Calculations on a surface Zr atom (bonded to 6 O and H; 1.1 Å below the adsorbate-free surface's top heavy atom) beside intact adsorbed SiH2(NEt2)2 on clean monoclinic ZrO2(-111) slab (coverage = 0.75/nm2) with PBEsol ΔSCF on r²SCAN+rVV10 geometries (remark: its lab check passed, but had no case like this; less sure for a transition metal in a compound) yield a Zr 3d5/2 relative binding energy (substrate line set to zero) of 0.04 eV.